compound & symmetry & system & functional & remark & substitution energy E$_{sub}$ [eV] \\
\hline
Nb$_{4}$BSi & P4/mcc & vanadium substitutional on Nb, 1 in every 16 substituted & PET-MAD-S 1.6 (machine-learned potential) & doubtful: the cells may differ in a second way, such as a distortion that only some of them made, so their differences needn't come from the stated change & -0.14 \\
CaAg$_{5}$F$_{8}$ & I-4 & Cl substitutional on F (2-fold site), 1 in every 16 substituted & DFT (PBEsol) & - & 0.86 \\
YInSe$_{3}$ & R3m & I substitutional on Se (next to 1 In), 1 in every 21 substituted & r2SCAN+D3(BJ) & - & 0.33 \\
TaMo$_{3}$Se$_{8}$ & P-6m2 & Br substitutional on Se (site 4 of 4), 1 in every 24 substituted & r2SCAN+D3(BJ) & - & 1.00 \\